DFT results

GGA-PBEsol predicts that tetragonal ZrTaSi [No. 129] has an electrical resistivity at 300 K of 15.7 μΩ-cm.
r²SCAN predicts that tetragonal Nb<sub>2</sub>CoAl<sub>8</sub> [No. 123] has an electrical resistivity at 300 K of 33.3 μΩ-cm.
r²SCAN gives cubic NbMo [No. 227] (cell parameters taken from VMo) an electrical resistivity at 300 K of 3.4 μΩ-cm.
r²SCAN predicts that tetragonal ZrPt<sub>2</sub>Ag [No. 139] has an electrical resistivity at 300 K of 9.6 μΩ-cm.
r²SCAN gives tetragonal NbW<sub>4</sub> [No. 139] an electrical resistivity at 300 K of 4.6 μΩ-cm.
r²SCAN gives cubic ScZrAl<sub>4</sub> [No. 216] (cell parameters taken from ScZrGa<sub>4</sub>) an electrical resistivity at 300 K of 15.1 μΩ-cm.
r²SCAN gives cubic TiCu<sub>2</sub>Al [No. 225] an electrical resistivity at 300 K of 15.6 μΩ-cm.
r²SCAN predicts that ZnZr2Sn [I4/mmm] has an electrical resistivity at 300 K of 23.7 μΩ-cm.